First-principles data

DFT (PBEsol) run on tetragonal CaHfLi2Sn4 (P4/mmm), lattice parameters set to CaHfAg2Sn4 values finished: average nearest-neighbor distance ⟨dNN⟩ = 3.071 Å, ⟨dNN⟩ (Li site, 12-fold coordination) = 3.143 Å
DFT (PBE) run on orthorhombic YSc2InN4 (Pmm2), (001) biaxial strain, ε∥ = +2.4%, ε⊥ = 0 finished: average nearest-neighbor distance ⟨dNN⟩ = 2.314 Å, minimum first-shell distance around In = 2.385 Å, distance from In to its farthest first-shell neighbor = 2.460 Å
DFT (PBE) run on NiAs-type CrTe (P63/mmc), +1.5% shear strain between [11-20] and [0001] finished: average nearest-neighbor distance ⟨dNN⟩ = 2.829 Å, minimum first-shell distance around Cr = 2.829 Å, distance from Cr to its farthest first-shell neighbor = 3.131 Å
DFT (PBEsol) run on ordered In0.75Ga0.25S, sheet, biaxial in-plane strain ε = -0.5% finished: average nearest-neighbor distance ⟨dNN⟩ = 2.442 Å, thickness d from the bottommost to the topmost atom = 5.168 Å, distance from Ga to its farthest first-shell neighbor = 2.627 Å
DFT (PBEsol) run on rhombohedral ordered Hf0.8Zr0.2N (R-3m), (010) biaxial strain, ε∥ = +3%, ε⊥ = 0 finished: average nearest-neighbor distance ⟨dNN⟩ = 2.273 Å, minimum first-shell distance around Hf = 2.246 Å, distance from Hf to its farthest first-shell neighbor = 2.323 Å
PBE+D3(BJ) run on monoclinic zirconium(IV) chloride (ZrCl4) (P2/c), +0.75% [010]/[001] shear strain finished: average nearest-neighbor distance ⟨dNN⟩ = 2.395 Å, minimum first-shell distance around Zr = 2.325 Å, distance from Zr to its farthest first-shell neighbor = 2.681 Å
PBE+D3(BJ) run on AlBNP (P-6m2), -2.4% biaxial strain in the (0001) plane, other dimensions held finished: average nearest-neighbor distance ⟨dNN⟩ = 1.781 Å, minimum first-shell distance around P = 1.781 Å, distance from P to its farthest first-shell neighbor = 1.781 Å
r2SCAN+D3(BJ) run on Pt5SSe6Te3 (P3m1), +1% biaxial strain in the (0001) plane, other dimensions held finished: average nearest-neighbor distance ⟨dNN⟩ = 2.566 Å, minimum first-shell distance around Pt = 2.481 Å, distance from Pt to its farthest first-shell neighbor = 2.664 Å
DFT (PBE) run on orthorhombic ruthenium diphosphide (RuP2) (Pnnm), lattice parameters set to RuAs2 values finished: average nearest-neighbor distance ⟨dNN⟩ = 2.443 Å, ⟨dNN⟩ (P site, 4-fold coordination) = 2.477 Å
DFT (PBEsol) run on orthorhombic silicon dioxide (SiO2) (Pccn), (100) biaxial strain, ε∥ = +1.6%, ε⊥ = 0 finished: average nearest-neighbor distance ⟨dNN⟩ = 1.627 Å, minimum first-shell distance around Si = 1.624 Å, distance from Si to its farthest first-shell neighbor = 1.633 Å
DFT (PBE) run on hafnium dioxide (HfO2), sheet, biaxial in-plane strain ε = +2.4% finished: average nearest-neighbor distance ⟨dNN⟩ = 2.128 Å, thickness d from the bottommost to the topmost atom = 1.857 Å, minimum first-shell distance around O = 2.128 Å, distance from O to its farthest first-shell neighbor = 2.128 Å
DFT (PBE) run on trigonal Sn5Ge7 (P3), +2.4% [0001]/[11-20] shear strain finished: average nearest-neighbor distance ⟨dNN⟩ = 2.597 Å, minimum first-shell distance around Sn = 2.628 Å, distance from Sn to its farthest first-shell neighbor = 2.812 Å